Calculated properties

Task: estimate the hybrid DFT (HSE06) result for an O vacancy near the interface of amorphous HfO2 on amorphous InGa3Zn2O8 (4.0 Å into the amorphous InGa3Zn2O8 from interface 2, at a site bonded to 1 Ga + 3 In) (remark: one site in one model; one charge is only metastable; the glass itself may hold the carrier; the defect moves or rebonds away from this site; includes a wider rearrangement of the stack; not converged with the cell's size; a lower structure may be missing; this method missed its lab check; includes rebonding).
Answer: unrelaxed trap level (+1 → +2, initial-state geometry) above the valence band top of amorphous InGa3Zn2O8 1.87 eV and ΔQ between the relaxed geometries of charge states +2 and +1 36.3 amu^½ Å

Task: estimate the r2SCAN-D4/SMD//B3LYP-D4 result for F⁻-induced Si-O bond rupture with NH4⁺ present in the Si(OH)2F-OSiH3 cluster model of SiO2 in aqueous media (associative reaction path, 1 M etchant as a preformed complex, 3 added explicit waters) (remark: this method missed its lab check).
Answer: activation free energy at 25 °C (largest rise from the reactants or any earlier minimum) 51.4 kJ/mol and log10 of the Eyring rate constant per bond (s⁻¹) at 25 °C and 1 M preassociated etchant 3.8

Q: What does B2GP-PLYP-D3(BJ)//ωB97X-D3(BJ) give for the gas-phase dissociative ionization e⁻ + MoCp2F → MoCp2 + F⁺ + 2 e⁻ (remark: not checked against measurements)?
A: The thermochemical threshold at 0 K is 21.89 eV.

Task: estimate the hybrid DFT (HSE06) result for an O-vacancy center near the dielectric/semiconductor interface of HfO2/SiO2/s-Si0.75Ge0.25(001) (strained to Si) (2.6 Å into the amorphous SiO2 from interface 1, the upper (001) face of Si0.75Ge0.25 against SiO2, total charge 0, reaction: among the atoms of Si-Si + H2, a step that breaks H-H and forms Hf-O, Si-H and Si-H) (remark: one path at one site in one model; the reactants have a lower arrangement; not checked against measurements).
Answer: reaction energy, ΔE -2.46 eV

Task: estimate the transition-state theory on ωB97M-V//r2SCAN+rVV10 result for MoOF4 adsorbed on a full inhibitor layer of (dimethylamino)trimethylsilane (bound by SiMe3(NMe2) + H* → SiC3H9* + C2H7N; 2.8 per nm²) on a-SiO2 with an OH site density of 4.1 sites/nm² (slab cell with a surface area of 1.45 nm²) (remark: not checked against measurements; one patch of a glass that a learned potential made; the slab has a lower form; with estimated vibrations).
Answer: log10(k_des/s⁻¹) for molecular desorption at 250 °C 12.5

Task: estimate the DFT (r2SCAN) result for a Ga atom (with a share of the trapped electrons; neighbours O at 1.84, 1.91 and 1.97 Å; nearest metal In at 2.55 Å; 2.6 Å from the defect) at an O vacancy holding one H (charge -1; as H on metal; the missing O was bonded to 1 In, 1 Ga and 1 Zn; nearest metals In at 2.0 Å, Zn at 2.1 Å, Ga at 2.6 Å, Ga at 3.2 Å and Zn at 3.5 Å) in In-Ga-Zn oxide (amorphous, 1:2:1 metal atomic ratio) (remark: a learned potential made the glass; metals trap two of the electrons, and in HSE06 such forms are almost never as stable as charge +1; includes a lasting rearrangement of the glass).
Answer: increase in s-electron count within the atomic sphere relative to the same atom without the defect 0.11

Q: What does ωB97X-D3(BJ) give for the reactant complex of the gas-phase ligand exchange MoCl5 + SiH(CH3)3 → MoHCl4 + SiCl(CH3)3 (doublet)?
A: The Mo–Cl distance (bond broken in the reaction) is 2.29 Å, the Mayer bond order of the reaction's scissile Mo–Cl bond is 1.08, the Si–H distance (bond broken in the reaction) is 1.52 Å, the Mayer bond order of the reaction's scissile Si–H bond is 0.57, the molybdenum–hydrogen distance for the bond that the reaction forms is 1.90 Å and the Mo-H MBO (bond formed on reaction) is 0.27.

Task: estimate the r2SCAN+rVV10 result for the reaction triazole → C2H2N3* + H* (by C-H scission; triazole = 1,2,4-triazole) on pristine Mo(110) (slab cell with a surface area of 1.12 nm²) (remark: not checked against measurements).
Answer: reaction energy with the products still adsorbed and the surface annealed, referenced to the separated reactants -3.11 eV

Task: estimate the harmonic transition-state theory on r2SCAN+rVV10//rev-vdW-DF2 result for the reaction CH3NH* → CH3N* + H* on Si-terminated tetragonal MoSi2(112) (remark: the same calculation in rev-vdW-DF2 missed its lab check on barriers).
Answer: 200 °C forward rate constant, log10(k/s⁻¹) -3.9, 300 °C forward rate constant, log10(k/s⁻¹) -1.1, 400 °C forward rate constant, log10(k/s⁻¹) 0.8 and log10 of the site-normalized backward rate constant in s⁻¹ at unit coverages, 300 °C -1.7

Q: What does DD-r2SCAN give for a vacancy on the N sublattice (V_N) in beta-silicon nitride (N site, CN = 3 (Si), d_avg = 1.74 Å, M = 1 μB (q = -2), 0 μB (q = -3)) (remark: a lower electronic state was found; such values missed their lab check)?
A: The emission FWHM at 0 K for hole capture in charge state -3 is 0.65 eV.

Q: What does transition-state theory on optB88-vdW//r2SCAN+rVV10 give for MoO2Cl2 adsorbed on a full inhibitor layer of butanethiol (bound by BuSH → C4H9S* + ½ H2; 5.4 per nm²), less one molecule per cell, on pristine Pt(111) (slab cell with a surface area of 1.67 nm²) (remark: not checked against measurements; it binds more strongly between the inhibitors; rates may be too high at low temperature; the adsorbed precursor is ionized, so this holds only at about one per cell; with estimated vibrations)?
A: The Arrhenius desorption activation energy of the intact molecule at 400 °C is 1.13 eV, the log10(k_des/s⁻¹) for molecular desorption at 250 °C is 5.5, the log10(k_des/s⁻¹) for molecular desorption at 400 °C is 7.9 and the log10(k_des/s⁻¹) for molecular desorption at 550 °C is 9.5.

Q: What does ωB97M-V/SMD//B3LYP-D4 give for the second transition state in the aqueous cleavage of the Si-N bond of Si(NH2)2(OH)-NH2 (a cluster model of silicon nitride) by HF (3 further explicit waters, etchant at 1 mol/L, associative path; at this point: Si-N breaks)?
A: The Wiberg bond order between the central Si and the leaving N is 0.06, the net atomic charge of the silicon centre from intrinsic atomic orbitals is 1.90 e and the charge of the departing N atom in the intrinsic atomic orbital basis is -0.87 e.

Task: estimate the r2SCAN+rVV10//rev-vdW-DF2 result for the sublimation 1/2 Zn2(C9H18NS2)4(s) → ZnC18H36N2S4(g) (C9H18NS2 has SMILES CCCCN(CCCC)C(=S)[S-]) (molecular solid with P21/c symmetry, 4-formula-unit primitive cell, idealized ordered version of a disordered crystal) (remark: the same calculation in rev-vdW-DF2 missed its lab check on differences between like compounds).
Answer: electronic sublimation energy (no vibrational corrections) 192.3 kJ/mol and sublimation enthalpy at 298 K from the static energy with a −2RT correction 187.3 kJ/mol

Task: estimate the optB86b-vdW result for a bilayer of α-In2Se3 (fourfold side down) midway between AbBcA BcCaB and AbBcA CaAbC stacking (registry given bottom first, anions in caps) (remark: not checked against measurements; rough, as the gap is nearly or fully closed; a layer's own planes slip at some shifts, so it may keep its form only by symmetry; sensitive to the choice of valence shells).
Answer: energy relative to AbBcA BcCaB stacking 29.11 meV per unit cell and interlayer spacing d (between the facing atomic planes) 3.114 Å

Q: What does HSE06 on r2SCAN+rVV10 geometries give for F in place of O at the 180° domain wall on (11-20) in R3c LiNbO3 (the Y wall, charge +1, defect at (0.625, 0.875, 0.25) of the non-polar parent's rhombohedral cell, one defect per 82 Å² of wall) (remark: not checked against measurements; uncorrected for its images' field, which can attract the wall)?
A: The energy barrier for the domain wall to step through the defect in the easier direction is 0.097 eV, the domain-wall step barrier through the defect, harder direction is 0.220 eV, the highest overall energy barrier for domain-wall motion past the defect in the easier direction is 0.426 eV and the largest overall uphill energy for the domain wall to get past the defect, harder of the two directions is 0.446 eV.

Q: What does r2SCAN on r2SCAN+rVV10 geometries give for a polar o-phase (Pca21) ZrO2 (001) film with 5 layers of metal ions and vacuum on both sides (polar axis along c, clean surfaces, labeled by the as-cut polarization) (remark: not checked against measurements)?
A: The parent-crystal ΔE vs. bulk monoclinic (P21/c) is 50.0 meV per cation.

Q: What does DFT (r2SCAN) give for a Ga atom (bonded to 5 O; 3.96 Å from the defect) at an O vacancy holding one H (charge -1; as H on metal; the missing O was bonded to 1 In, 1 Ga and 2 Zn; nearest metals Zn at 1.7 Å, Zn at 1.8 Å, Ga at 1.8 Å, In at 2.6 Å and Zn at 3.3 Å) in amorphous phase of InGaZnO4 (270 K/ps quench) (remark: not checked against measurements; a learned potential made the glass; it may ionize in a larger cell; metals trap two of the electrons, and in HSE06 such forms are almost never as stable as charge +1; without the cell's charged background, about 0.2 eV higher per unit of positive charge; with the core hole its sign may differ)?
A: The initial-state gallium 1s core-electron binding energy minus its mean value in the film without defects is -0.29 eV and the initial-state ΔBE(Ga 1s) vs. the same atom without the defect is -0.18 eV.

Q: What does PBEsol + Boltzmann transport with a constant mean free path give for bismuth palladium oxide (BiPd2O4) (P-1, No. 2) (r2SCAN-relaxed structure, a < b < c) (remark: not checked against measurements; it has a gap, or nearly one, in some functional, so may be no metal)?
A: The three-axis average of the transverse orbital MR at a field-mean free path product of 100 T nm is 1.4 %, the three-axis average of the transverse orbital MR at a field-mean free path product of 1000 T nm is 48 %, the orbital Δρ_∥/ρ_0 averaged over three axes at Bℓ = 100 T·nm is 0.85 % and the orbital Δρ_∥/ρ_0 averaged over three axes at Bℓ = 1000 T·nm is 24 %.

Q: What does PBEsol on r2SCAN geometries give for F on O's site (2.0 Å into the orthorhombic Hf0.5Zr0.5O2 from the electrode's outer plane that the polarization points towards; nearest its centre are F at 0.0 Å, Hf at 2.1 Å and Hf at 2.2 Å) in a stack of TiN(111)/orthorhombic Hf0.5Zr0.5O2/TiN(111) stack with 5.6 additional O atoms per nm² (remark: atoms' shifts narrowly missed their lab check; one small model of the interface; the oxide has a head-to-head domain wall)?
A: The Zr 3d ΔBE due to the defect (initial state, single atom, r = 3.4 Å from the defect centre) is 0.01 eV, the Ti 2p ΔBE due to the defect (initial state, single atom, r = 3.5 Å from the defect centre) is -0.33 eV and the Hf 4f ΔBE due to the defect (initial state, single atom, r = 3.6 Å from the defect centre) is -0.16 eV.

Q: What does r2SCAN+rVV10 give for a surface Cu atom (bonded to 9 Cu, and to C of the adsorbate; 0.1 Å above the adsorbate-free surface's top heavy atom; one of 3 alike) beside intact adsorbed CH2 on bare Cu(111) (coverage 1.14 per nm²)?
A: The shortest Cu–Cu bond length is 2.49 Å, the longest Cu–Cu bond length is 2.61 Å and the substrate–adsorbate bond distance d(Cu–C) is 2.01 Å.

Task: estimate the r2SCAN+SOC + Boltzmann transport result for Ni3Sn (P63/mmc) (remark: the same calculation in r2SCAN missed its lab check).
Answer: a-axis phonon-limited resistivity at 673 K 41.2 uOhm cm, c-axis phonon-limited resistivity at 673 K 16.6 uOhm cm and direction-averaged phonon-limited resistivity at 673 K 27.6 uOhm cm

Q: What does r2SCAN molecular dynamics give for one impact of a neutral 15 eV He atom on bare W(100) (incident along the normal, on a line that passes 1.16 Å from W at the top and 1.63 Å from W at the top, slab at 0 K) (remark: one trajectory, not a mean)?
A: The He projectile depth at deepest penetration (from the topmost host atom, positive downward) is 0.66 Å, the shortest distance reached between the projectile and any tungsten atom is 1.23 Å and the highest recoil energy among the slab's tungsten atoms is 2.12 eV.

Q: What does transition-state theory on CCSD(T)//PBE0-D3(BJ) give for the gas-phase reaction Zn(iPr)Cl → ZnHCl + propene (remark: not checked against measurements)?
A: The common logarithm of the unimolecular rate coefficient in the high-pressure limit (s⁻¹), 200 °C is -10.7, the common logarithm of the unimolecular rate coefficient in the high-pressure limit (s⁻¹), 300 °C is -6.4 and the common logarithm of the unimolecular rate coefficient in the high-pressure limit (s⁻¹), 400 °C is -3.4.

Task: estimate the r2SCAN-D4//ωB97X-D3(BJ) result for O⁺ fragment ion production via e⁻ + ReOF3 → ReF3 + O⁺ + 2e⁻ in the gas phase (remark: not checked against measurements).
Answer: thermochemical threshold at 0 K 20.22 eV

Q: What does rev-vdW-DF2//r2SCAN+rVV10 give for tetrakis(dimethylamido)hafnium adsorbed on amorphous MoO3 with 4.1 OH/nm² (model of the native oxide on Mo) (slab cell with a surface area of 1.46 nm²) (remark: not checked against measurements; an electron probably moves on adsorption; one patch of a glass that a learned potential made)?
A: The E_ads of the molecule (negative = bound) is -1.82 eV.

Task: estimate the r2SCAN + T-matrix and Boltzmann transport result for an interstitial Mg atom (Mg_i) in zincblende indium phosphide (F-43m, No. 216) (N_defect = 1e20 cm^-3, charge state +2, free-carrier scattering omitted) (remark: this method missed its lab check on dopants that give free carriers; the defect's scattering is probably a little low).
Answer: relative lowering of the 300 K lattice thermal conductivity 52 % and additional thermal resistivity at 300 K 17 m K/kW

Q: What does HSE06-D3//r2SCAN+rVV10 give for benzaldehyde adsorbed on bare Cu2O(111) (associative (non-dissociative) adsorption at 0.81 nm⁻²)?
A: The energy of adsorption, negative when adsorption is favorable is -1.46 eV.

Q: What does HSE06 ΔSCF on r2SCAN geometries give for a Ga atom (with a share of the trapped electrons; neighbours O at 1.95, 1.97, 1.99 and 2.17 Å; nearest metal Ga at 2.48 Å; 2.61 Å from the defect) at interstitial H (charge -1; as a hydroxyl; nearest metals Ga at 2.3 Å, Zn at 2.4 Å, Ga at 2.5 Å, Ga at 2.6 Å and Ga at 2.7 Å) in amorphous ternary oxide containing gallium and zinc in a mole ratio of 5 to 1 (remark: not checked against measurements; a learned potential made the glass; metals trap two of the electrons, and in HSE06 such forms are almost never as stable as charge +1; includes a lasting rearrangement of the glass; without the cell's charged background, about 0.2 eV higher per unit of positive charge)?
A: The Ga 2p XPS binding energy shift vs. the mean over Ga atoms in the defect-free film is 0.05 eV.

Task: estimate the scalar-relativistic r2SCAN result for an isolated neutral Be–Sc atom pair (lowest of the calculated electronic states).
Answer: highest occupied one-electron energy level at an internuclear separation of 0.07 Å -3.82 eV, highest occupied one-electron energy level at an internuclear separation of 0.1 Å -3.49 eV, highest occupied one-electron energy level at an internuclear separation of 0.125 Å -3.77 eV, highest occupied one-electron energy level at an internuclear separation of 0.15 Å -3.82 eV, highest occupied one-electron energy level at an internuclear separation of 0.2 Å -3.87 eV and highest occupied one-electron energy level at an internuclear separation of 0.25 Å -3.81 eV

Q: What does RPBE on r2SCAN+rVV10 geometries give for one Ni atom on free-standing pristine graphene (remark: not checked against measurements)?
A: The through-plane migration barrier across the sheet from the landing site is 7.92 eV.

Task: estimate the PBEsol ΔSCF on r2SCAN geometries result for F on O's site next to N on O's site in rutile GeO2 (P42/mnm) (charge 0, atom: N with 3 Ge at 1.81 to 1.85 Å, part of the defect) (remark: such values missed their lab check).
Answer: N 1s BE shift referenced to the nitrogen-on-oxygen defect with charge -1 0.75 eV

Task: estimate the rev-vdW-DF2 result for TiF4 adsorbed on Si-terminated C54-TiSi2(111) (remark: this method missed its lab check on binding energies).
Answer: ΔG_ads (harmonic approximation, 200 °C, 10 Pa) 0.86 eV, ΔG_ads (harmonic approximation, 300 °C, 10 Pa) 1.08 eV and ΔG_ads (harmonic approximation, 400 °C, 10 Pa) 1.28 eV